Calculated properties

Compound & Case & Method & Remark & Binding energy (positive if bound) relative to interstitial H 5.5 Å into the Si (Fermi level at the VBM of Si) [eV] & Binding energy (positive if bound) relative to interstitial H 5.5 Å into the Si (Fermi level at mid-gap of Si) [eV] & Binding energy (positive if bound) relative to interstitial H 5.5 Å into the Si (Fermi level at the CBM of Si) [eV] \\
\hline
B on Si's site with added H near the interface of Si4O5N2 on Si(001) & 3.5 Å into the Si from interface 1 & HSE06 & one site in one model; not checked against measurements & 1.07 & 1.07 & 0.48 \\